Relaxed structures from a DFT study of MoCl5 adsorbed on Si(110), with one H on each top Si atom

They can include metastable forms and reference structures, such as a clean host or a free molecule. Learned potentials proposed many of the starting structures, and made any amorphous part.

A slab (Cl5H24MoSi60, net moment 1 μB), relaxed in r2SCAN+rVV10 with the first 24 atoms held:
90
Lattice="11.531 0 0 0 10.8715 0 0 0 31" pbc="T T F"
H 0 0.874 5
H 3.844 0.874 5
H 7.687 0.874 5
H 1.922 3.203 5
H 5.766 3.203 5
H 9.609 3.203 5
H 0 6.309 5
H 3.844 6.309 5
H 7.687 6.309 5
H 1.922 8.639 5
H 5.766 8.639 5
H 9.609 8.639 5
Si 0 0 6.214
Si 3.844 0 6.214
Si 7.687 0 6.214
Si 1.922 4.077 6.214
Si 5.766 4.077 6.214
Si 9.609 4.077 6.214
Si 0 5.436 6.214
Si 3.844 5.436 6.214
Si 7.687 5.436 6.214
Si 1.922 9.513 6.214
Si 5.766 9.513 6.214
Si 9.609 9.513 6.214
Si 3.845 1.358 8.129
Si 7.687 1.357 8.132
Si 11.53 1.358 8.129
Si 1.922 2.717 8.127
Si 5.766 2.719 8.131
Si 9.608 2.719 8.131
Si -0.001 6.795 8.126
Si 3.845 6.795 8.126
Si 7.687 6.794 8.129
Si 1.922 8.157 8.13
Si 5.767 8.156 8.13
Si 9.607 8.156 8.13
Si 1.922 4.072 10.046
Si -0.001 5.434 10.041
Si 3.844 5.434 10.041
Si 7.687 5.435 10.047
Si 1.922 9.518 10.049
Si 3.848 0.003 10.051
Si 7.687 0.01 10.06
Si 11.527 0.003 10.051
Si 5.767 4.072 10.054
Si 9.608 4.072 10.054
Si 5.769 9.512 10.051
Si 9.605 9.512 10.051
Si 3.85 1.357 11.974
Si 7.688 1.36 11.992
Si 11.525 1.357 11.974
Si 1.922 2.708 11.962
Si 5.766 2.73 11.988
Si 9.608 2.731 11.988
Si 0.002 6.794 11.954
Si 3.842 6.794 11.954
Si 7.688 6.789 11.968
Si 1.922 8.157 11.964
Si 5.766 8.154 11.971
Si 9.609 8.154 11.971
Si 1.922 4.077 13.864
Si 5.754 4.1 13.908
Si 9.621 4.1 13.908
Si 0.017 5.437 13.866
Si 3.827 5.437 13.866
Si 7.687 5.428 13.887
Si 1.922 9.518 13.881
Si 5.764 9.509 13.891
Si 9.611 9.509 13.891
Si 3.846 10.858 13.884
Si 7.687 10.852 13.902
Si 11.529 10.858 13.884
H 0.079 6.342 15.049
H 3.765 6.342 15.049
H 0.001 0.862 15.095
H 3.843 0.862 15.095
H 7.688 0.856 15.114
H 1.922 3.212 15.082
H 5.739 3.213 15.108
H 9.635 3.213 15.108
H 7.687 6.354 15.064
H 1.922 8.642 15.091
H 5.751 8.622 15.093
H 9.624 8.622 15.093
Cl 5.548 6.234 17.227
Cl 9.827 6.234 17.227
Cl 7.688 3.965 17.549
Cl 7.687 8.504 17.588
Mo 7.687 6.231 18.005
Cl 7.687 6.211 20.198

A slab (Cl5H24MoSi60, net moment 1 μB), relaxed in r2SCAN+rVV10 with the first 24 atoms held:
90
Lattice="11.531 0 0 0 10.8715 0 0 0 31" pbc="T T F"
H 0 0.874 5
H 3.844 0.874 5
H 7.687 0.874 5
H 1.922 3.203 5
H 5.766 3.203 5
H 9.609 3.203 5
H 0 6.309 5
H 3.844 6.309 5
H 7.687 6.309 5
H 1.922 8.639 5
H 5.766 8.639 5
H 9.609 8.639 5
Si 0 0 6.214
Si 3.844 0 6.214
Si 7.687 0 6.214
Si 1.922 4.077 6.214
Si 5.766 4.077 6.214
Si 9.609 4.077 6.214
Si 0 5.436 6.214
Si 3.844 5.436 6.214
Si 7.687 5.436 6.214
Si 1.922 9.513 6.214
Si 5.766 9.513 6.214
Si 9.609 9.513 6.214
Si 3.844 1.357 8.13
Si 7.686 1.357 8.132
Si 11.529 1.357 8.13
Si 1.923 2.717 8.128
Si 5.767 2.719 8.13
Si 9.61 2.718 8.13
Si 3.843 6.795 8.127
Si 7.686 6.794 8.128
Si 11.53 6.795 8.127
Si 1.923 8.156 8.13
Si 5.768 8.156 8.131
Si 9.609 8.156 8.131
Si 1.92 4.071 10.049
Si 0.001 5.435 10.043
Si 3.845 5.435 10.043
Si 7.689 5.435 10.044
Si 1.92 9.515 10.05
Si 3.848 0.003 10.052
Si 7.689 0.007 10.059
Si 11.529 0.003 10.052
Si 5.764 4.072 10.053
Si 9.607 4.072 10.052
Si 5.767 9.511 10.054
Si 9.605 9.511 10.054
Si 3.848 1.355 11.975
Si 7.686 1.36 11.988
Si 11.525 1.355 11.975
Si 1.923 2.71 11.968
Si 5.766 2.728 11.984
Si 9.61 2.728 11.984
Si -0.001 6.793 11.958
Si 3.841 6.793 11.958
Si 7.686 6.785 11.966
Si 1.923 8.155 11.966
Si 5.768 8.152 11.973
Si 9.608 8.152 11.973
Si 1.921 4.08 13.871
Si 5.755 4.094 13.904
Si 9.618 4.094 13.904
Si 0.012 5.435 13.871
Si 3.832 5.435 13.87
Si 7.688 5.426 13.883
Si 1.921 9.517 13.882
Si 5.767 9.509 13.894
Si 9.607 9.509 13.894
Si 3.847 10.856 13.886
Si 7.688 10.857 13.899
Si 11.528 10.856 13.886
H 3.842 0.86 15.096
H 7.686 0.86 15.111
H 11.53 0.86 15.096
H 1.923 3.212 15.088
H 5.744 3.205 15.102
H 9.63 3.205 15.102
H 0.059 6.339 15.056
H 3.782 6.339 15.056
H 7.686 6.353 15.056
H 1.922 8.639 15.091
H 5.764 8.626 15.1
H 9.613 8.626 15.1
Cl 5.588 5.945 17.25
Cl 9.786 5.939 17.252
Cl 7.683 3.622 17.553
Cl 7.689 8.175 17.954
Mo 7.687 5.869 18.118
Cl 7.686 5.67 20.306

A slab (Cl5H24MoSi60, net moment 1 μB), relaxed in r2SCAN+rVV10 with the first 24 atoms held:
90
Lattice="11.531 0 0 0 10.8715 0 0 0 31" pbc="T T F"
H 0 0.874 5
H 3.844 0.874 5
H 7.687 0.874 5
H 1.922 3.203 5
H 5.766 3.203 5
H 9.609 3.203 5
H 0 6.309 5
H 3.844 6.309 5
H 7.687 6.309 5
H 1.922 8.639 5
H 5.766 8.639 5
H 9.609 8.639 5
Si 0 0 6.214
Si 3.844 0 6.214
Si 7.687 0 6.214
Si 1.922 4.077 6.214
Si 5.766 4.077 6.214
Si 9.609 4.077 6.214
Si 0 5.436 6.214
Si 3.844 5.436 6.214
Si 7.687 5.436 6.214
Si 1.922 9.513 6.214
Si 5.766 9.513 6.214
Si 9.609 9.513 6.214
Si 3.843 1.356 8.13
Si 7.688 1.357 8.13
Si 11.529 1.357 8.13
Si 1.922 2.718 8.126
Si 5.767 2.718 8.127
Si 9.61 2.719 8.128
Si 3.843 6.796 8.127
Si 7.688 6.794 8.131
Si 11.529 6.794 8.13
Si 1.921 8.155 8.129
Si 5.768 8.155 8.129
Si 9.61 8.156 8.132
Si 1.92 4.079 10.041
Si 5.765 4.079 10.041
Si 9.608 4.078 10.047
Si 3.845 5.441 10.046
Si 3.845 10.867 10.049
Si 7.692 0.001 10.052
Si 11.528 0.001 10.051
Si 0 5.441 10.054
Si 7.689 5.441 10.054
Si 1.917 9.51 10.051
Si 5.769 9.51 10.051
Si 9.608 9.503 10.06
Si 3.843 1.356 11.964
Si 7.687 1.359 11.971
Si 11.53 1.359 11.971
Si 1.924 2.719 11.954
Si 5.765 2.719 11.954
Si 9.61 2.724 11.968
Si 3.843 6.805 11.962
Si 7.688 6.783 11.988
Si 11.53 6.783 11.988
Si 1.917 8.156 11.974
Si 5.772 8.156 11.974
Si 9.61 8.153 11.992
Si 0.002 0.004 13.891
Si 7.686 0.004 13.891
Si 1.939 4.076 13.866
Si 5.748 4.076 13.866
Si 9.609 4.085 13.887
Si 0.012 5.413 13.908
Si 3.844 5.436 13.864
Si 7.676 5.413 13.908
Si 1.919 9.526 13.884
Si 5.767 9.527 13.884
Si 9.609 9.532 13.902
Si 3.844 10.867 13.881
H 2.002 3.172 15.049
H 5.687 3.172 15.049
H 0.014 0.891 15.093
H 3.843 0.871 15.091
H 7.671 0.891 15.094
H 9.61 3.16 15.065
H 0.025 6.3 15.108
H 3.843 6.301 15.082
H 7.661 6.3 15.108
H 1.923 8.651 15.094
H 5.766 8.651 15.094
H 9.61 8.657 15.114
Cl 0.218 3.288 17.225
Cl 7.469 3.293 17.225
Cl 9.607 1.019 17.578
Cl 9.612 5.558 17.553
Mo 9.609 3.291 18.002
Cl 9.609 3.304 20.196

A slab (Cl5H24MoSi60, net moment 1 μB), relaxed in r2SCAN+rVV10 with the first 24 atoms held:
90
Lattice="11.531 0 0 0 10.8715 0 0 0 31" pbc="T T F"
H 0 0.874 5
H 3.844 0.874 5
H 7.687 0.874 5
H 1.922 3.203 5
H 5.766 3.203 5
H 9.609 3.203 5
H 0 6.309 5
H 3.844 6.309 5
H 7.687 6.309 5
H 1.922 8.639 5
H 5.766 8.639 5
H 9.609 8.639 5
Si 0 0 6.214
Si 3.844 0 6.214
Si 7.687 0 6.214
Si 1.922 4.077 6.214
Si 5.766 4.077 6.214
Si 9.609 4.077 6.214
Si 0 5.436 6.214
Si 3.844 5.436 6.214
Si 7.687 5.436 6.214
Si 1.922 9.513 6.214
Si 5.766 9.513 6.214
Si 9.609 9.513 6.214
Si 0.002 1.357 8.132
Si 3.844 1.355 8.13
Si 7.686 1.357 8.132
Si 1.923 2.716 8.128
Si 5.764 2.716 8.128
Si 9.609 2.711 8.121
Si 0.001 6.797 8.128
Si 3.844 6.794 8.13
Si 7.686 6.797 8.128
Si 1.922 8.155 8.13
Si 5.765 8.155 8.13
Si 9.609 8.155 8.13
Si 1.923 4.074 10.046
Si 5.764 4.074 10.046
Si 9.609 4.09 10.032
Si 0.005 5.435 10.044
Si 3.844 5.435 10.05
Si 7.682 5.435 10.043
Si 1.923 9.508 10.055
Si 5.764 9.508 10.054
Si 9.609 9.51 10.053
Si 3.843 10.869 10.051
Si 7.689 10.869 10.051
Si 11.53 10.869 10.051
Si 9.609 2.678 11.885
Si 0.004 1.355 11.985
Si 3.844 1.36 11.967
Si 7.683 1.355 11.984
Si 1.92 2.717 11.964
Si 5.767 2.717 11.965
Si 3.844 6.788 11.973
Si 7.693 6.785 11.963
Si 11.524 6.782 11.966
Si 1.919 8.146 11.976
Si 5.767 8.148 11.974
Si 9.609 8.149 11.973
Si 1.925 4.061 13.885
Si 5.763 4.062 13.885
Si 3.844 5.412 13.878
Si 1.926 9.522 13.883
Si 5.761 9.522 13.883
Si 9.609 9.507 13.888
Si 3.844 10.868 13.877
Si 7.69 10.853 13.892
Si 11.528 10.853 13.892
Si 0.095 5.527 13.954
Si 7.591 5.53 13.95
Si 9.607 4.594 14.73
H 9.606 3.119 14.877
H 0.398 6.538 15.013
H 7.286 6.543 15.006
H 3.844 0.87 15.089
H 7.695 0.86 15.098
H 11.523 0.86 15.099
H 1.943 3.18 15.088
H 5.75 3.184 15.091
H 3.844 6.28 15.093
H 9.608 8.621 15.093
H 1.941 8.66 15.102
H 5.746 8.659 15.101
Cl 9.601 5.272 16.782
Cl 7.69 2.607 17.384
Cl 0.043 2.653 17.364
Mo 9.632 3.123 18.422
Cl 9.662 1.34 19.817
Cl 9.621 4.734 19.988

A slab (Cl5H24MoSi60, net moment 1 μB), relaxed in r2SCAN+rVV10 with the first 24 atoms held:
90
Lattice="11.531 0 0 0 10.8715 0 0 0 31" pbc="T T F"
H 0 0.874 5
H 3.844 0.874 5
H 7.687 0.874 5
H 1.922 3.203 5
H 5.766 3.203 5
H 9.609 3.203 5
H 0 6.309 5
H 3.844 6.309 5
H 7.687 6.309 5
H 1.922 8.639 5
H 5.766 8.639 5
H 9.609 8.639 5
Si 0 0 6.214
Si 3.844 0 6.214
Si 7.687 0 6.214
Si 1.922 4.077 6.214
Si 5.766 4.077 6.214
Si 9.609 4.077 6.214
Si 0 5.436 6.214
Si 3.844 5.436 6.214
Si 7.687 5.436 6.214
Si 1.922 9.513 6.214
Si 5.766 9.513 6.214
Si 9.609 9.513 6.214
Si 3.842 1.359 8.13
Si 7.687 1.358 8.129
Si 11.529 1.358 8.13
Si 1.923 2.719 8.13
Si 5.768 2.719 8.13
Si 9.611 2.72 8.13
Si 3.843 6.795 8.125
Si 7.686 6.793 8.131
Si 11.53 6.793 8.13
Si 1.923 8.155 8.129
Si 5.767 8.156 8.129
Si 9.611 8.156 8.131
Si 0.002 5.436 10.05
Si 3.846 5.435 10.038
Si 1.92 9.514 10.048
Si 5.764 9.514 10.047
Si 0.002 0.005 10.053
Si 3.845 0.005 10.052
Si 7.69 0.004 10.051
Si 1.921 4.072 10.054
Si 5.763 4.072 10.053
Si 9.607 4.073 10.052
Si 7.689 5.436 10.052
Si 9.608 9.513 10.052
Si 0.001 1.359 11.977
Si 3.842 1.352 11.981
Si 7.684 1.357 11.976
Si 1.926 2.724 11.984
Si 5.765 2.72 11.981
Si 9.61 2.719 11.975
Si -0.001 6.794 11.968
Si 3.844 6.793 11.95
Si 7.685 6.793 11.972
Si 1.924 8.156 11.965
Si 5.767 8.157 11.964
Si 9.61 8.155 11.972
Si 1.926 4.101 13.893
Si 5.762 4.094 13.89
Si 9.607 4.09 13.884
Si 3.849 5.445 13.866
Si 7.687 5.434 13.89
Si 11.529 5.435 13.885
Si 1.919 9.509 13.886
Si 5.768 9.505 13.888
Si 9.609 9.518 13.887
Si 3.846 10.85 13.894
Si 0.003 10.859 13.887
Si 7.685 10.857 13.885
H 3.863 6.36 15.04
H 0.004 0.862 15.098
H 3.843 0.871 15.091
H 7.681 0.862 15.095
H 1.935 3.227 15.105
H 5.754 3.221 15.102
H 9.612 3.213 15.094
H 7.689 6.314 15.097
H 11.511 6.322 15.086
H 1.899 8.612 15.08
H 5.787 8.611 15.083
H 9.612 8.641 15.096
Cl 2.127 6.076 17.377
Cl 3.899 9.577 17.388
Cl 5.263 6.694 17.516
Mo 3.343 7.655 18.427
Cl 1.363 8.657 19.084
Cl 4.017 7.308 20.51
